regular Al–Sn bond near the a-Al2O3/SnO(001) interface, 0.7 Å into the SnO from interface 1, total charge 0, reaction: Al-Sn + HF → Al-F + H-Sn by r²SCAN+rVV10 + transition-state theory with a kT/h prefactor (remark: one path at one site in one model; may include a change elsewhere in the stack; more than one step, with one saddle converged; the end differs between HSE06 and r2SCAN; not checked against measurements) => log10 of the ZPE-corrected reverse rate constant in s⁻¹ at 125 °C -7.3, log10 of the ZPE-corrected reverse rate constant in s⁻¹ at 400 °C 1.2
O vacancy near the HfO2/SiO2/Si0.75Ge0.25(001) interface (Si0.75Ge0.25 strained to Si), 2.6 Å into the amorphous SiO2 from interface 1, the upper (001) face of Si0.75Ge0.25 against SiO2, total charge 0, reaction: among the atoms of Si-Si + HF, a step that breaks F-H and forms Hf-O, O-Hf, Si-H and Si-F by RPBE + transition-state theory with a kT/h prefactor (remark: one path at one site in one model; a more direct path may be much lower; not checked against measurements) => log10 of the ZPE-corrected reverse rate constant in s⁻¹ at 125 °C -38.6, log10 of the ZPE-corrected reverse rate constant in s⁻¹ at 400 °C -17.3
Si dangling bond bonded to two Si atoms and one Ge atom near the SiO2/strained Si0.5Ge0.5(001) interface, Si0.5Ge0.5 at the in-plane lattice constant of Si, 0.8 Å into the Si0.5Ge0.5 from interface 2, total charge 0, reaction: Si-H + HF → Si-F + H2 by RPBE + transition-state theory with a kT/h prefactor (remark: one path at one site in one model; not checked against measurements) => log10 of the ZPE-corrected reverse rate constant in s⁻¹ at 125 °C -6.5, log10 of the ZPE-corrected reverse rate constant in s⁻¹ at 400 °C 1.7
O-vacancy defect near the interface of an amorphous ZrO2 film on amorphous Al2O3, 0.9 Å into the amorphous Al2O3 from interface 1, total charge +2, reaction: H in the O vacancy + H on a nearby anion → the vacancy + H2 by r²SCAN + transition-state theory with a kT/h prefactor (remark: one path at one site in one model; the products have a lower arrangement; not checked against measurements) => log10 of the ZPE-corrected reverse rate constant in s⁻¹ at 125 °C 5.2, log10 of the ZPE-corrected reverse rate constant in s⁻¹ at 400 °C 8.6
O-vacancy defect near the interface of an amorphous Hf0.5Zr0.5O2 film on amorphous SiO2, 1.2 Å into the amorphous Hf0.5Zr0.5O2 from interface 1, total charge 0, reaction: the O vacancy + H2 → 2 H on its cations by r²SCAN+rVV10 + transition-state theory with a kT/h prefactor (remark: one path at one site in one model; the H2 is bound to the site; not checked against measurements) => log10 of the ZPE-corrected reverse rate constant in s⁻¹ at 125 °C -9.9, log10 of the ZPE-corrected reverse rate constant in s⁻¹ at 400 °C -0.3
an O vacancy near the interface of nitrided SiO2 on the polar faces of 4H-SiC, 0.6 Å into the amorphous SiO2 from interface 2, the C face, (000-1), of 4H-SiC against nitrided SiO2, total charge 0, reaction: Si-C + H2 → Si-H + H-C by RPBE + transition-state theory with a kT/h prefactor (remark: one path at one site in one model; may include a change elsewhere in the stack; not checked against measurements) => log10 of the ZPE-corrected reverse rate constant in s⁻¹ at 125 °C -13.6, log10 of the ZPE-corrected reverse rate constant in s⁻¹ at 400 °C -2.5
N vacancy near the interface of pseudomorphic Al0.5Ga0.5N on GaN(0001), 1.0 Å into the Al0.5Ga0.5N from interface 1, the Ga face, (0001), of GaN against Al0.5Ga0.5N, total charge +2, reaction: H in the N vacancy → the vacancy + H on a nearby anion by HSE06 + transition-state theory with a kT/h prefactor (remark: one path at one site in one model; the products have a lower arrangement; not checked against measurements) => log10 of the ZPE-corrected reverse rate constant in s⁻¹ at 125 °C 4.2, log10 of the ZPE-corrected reverse rate constant in s⁻¹ at 400 °C 8.0
an O vacancy near the interface of Al2SiO5 on GaN(0001), 2.4 Å into the amorphous Al2SiO5 from interface 1, the Ga face, (0001), of GaN against Al2SiO5, total charge 0, reaction: Si-Si + H2 → Si-H + H-Si by r²SCAN + transition-state theory with a kT/h prefactor (remark: one path at one site in one model; not checked against measurements) => log10 of the ZPE-corrected reverse rate constant in s⁻¹ at 125 °C -16.5, log10 of the ZPE-corrected reverse rate constant in s⁻¹ at 400 °C -4.2
an O dangling bond (backed by one Ge) near the interface of GeO2 on Ge(110), 1.8 Å into the amorphous GeO2 from interface 1, total charge 0, reaction: O-H → bare O + H in a nearby bond by HISS + transition-state theory with a kT/h prefactor (remark: one path at one site in one model; the atom ends bonded to another, not bare; not checked against measurements) => log10 of the ZPE-corrected reverse rate constant in s⁻¹ at 125 °C 1.9, log10 of the ZPE-corrected reverse rate constant in s⁻¹ at 400 °C 6.6
Si•(Si₂Ge) dangling bond near the HfO2/SiO2/Si0.5Ge0.5(001) interface with the Si0.5Ge0.5 held to the Si in-plane lattice, 0.5 Å into the Si0.5Ge0.5 from interface 1, the upper (001) face of Si0.5Ge0.5 against SiO2, total charge 0, reaction: Si-H → bare Si + H in a nearby bond by HISS + transition-state theory with a kT/h prefactor (remark: one path at one site in one model; the products have a lower arrangement; the same calculation in HSE06 missed its lab check) => log10 of the ZPE-corrected reverse rate constant in s⁻¹ at 125 °C 3.9, log10 of the ZPE-corrected reverse rate constant in s⁻¹ at 400 °C 7.8
Si DB backed by three Si atoms near the Si(001)/Al2O3 interface, 0.5 Å into the Si from interface 2, the lower (001) face of Si against Al2O3, total charge 0, reaction: Si-H + H2O → Si-OH + H2 by RPBE + transition-state theory with a kT/h prefactor (remark: one path at one site in one model; not checked against measurements) => log10 of the ZPE-corrected reverse rate constant in s⁻¹ at 125 °C -12.3, log10 of the ZPE-corrected reverse rate constant in s⁻¹ at 400 °C -1.8
O vacancy near the a-HfO2/monolayer-WS2 interface, 6.1 Å into the amorphous HfO2 from interface 1, total charge 0, reaction: the O vacancy + H2 → 2 H on its cations by RPBE + transition-state theory with a kT/h prefactor (remark: one path at one site in one model; the H2 is bound to the site; not checked against measurements) => log10 of the ZPE-corrected reverse rate constant in s⁻¹ at 125 °C -5.0, log10 of the ZPE-corrected reverse rate constant in s⁻¹ at 400 °C 2.5
single O vacancy near where Al2O3 meets the As-terminated (001) face of GaAs, 5.9 Å into the amorphous Al2O3 from interface 1, the upper As-terminated (001) face of GaAs against Al2O3, total charge +1, reaction: H in the O vacancy → the vacancy + H on a nearby anion by r²SCAN + transition-state theory with a kT/h prefactor (remark: one path at one site in one model; may include a change elsewhere in the stack; the products have a lower arrangement; not checked against measurements) => log10 of the ZPE-corrected reverse rate constant in s⁻¹ at 125 °C 4.7, log10 of the ZPE-corrected reverse rate constant in s⁻¹ at 400 °C 8.3
threefold-coordinated Si with two O and one Si neighbours and an unpaired dangling bond, near the SiO2/Si(110) interface, 1.4 Å into the amorphous SiO2 from interface 1, total charge 0, reaction: Si• + NH3 → Si-NH2 + H by HISS + transition-state theory with a kT/h prefactor (remark: one path at one site in one model; the bonds that change differ from those named; the released atom ends up bonded, not free; only one step of a longer route, starting from an intermediate; not checked against measurements) => log10 of the ZPE-corrected reverse rate constant in s⁻¹ at 125 °C 6.1, log10 of the ZPE-corrected reverse rate constant in s⁻¹ at 400 °C 9.1
O-vacancy defect near the Al2O3–4H-SiC(0001) interface, 5.4 Å into the amorphous Al2O3 from interface 1, the Si face, (0001), of 4H-SiC against Al2O3, total charge +1, reaction: H in the O vacancy → the vacancy + H on a nearby anion by r²SCAN + transition-state theory with a kT/h prefactor (remark: one path at one site in one model; the products have a lower arrangement; not checked against measurements) => log10 of the ZPE-corrected reverse rate constant in s⁻¹ at 125 °C -0.5, log10 of the ZPE-corrected reverse rate constant in s⁻¹ at 400 °C 5.2
Si DB backed by three Si atoms near the Si(001)/HfO2 interface, 0.7 Å into the Si from interface 2, the lower (001) face of Si against HfO2, total charge 0, reaction: Si• + H2S → Si-SH + H by HISS + transition-state theory with a kT/h prefactor (remark: one path at one site in one model; a route with other bond changes is lower; the released atom ends up bonded, not free; not checked against measurements) => log10 of the ZPE-corrected reverse rate constant in s⁻¹ at 125 °C 2.5, log10 of the ZPE-corrected reverse rate constant in s⁻¹ at 400 °C 7.0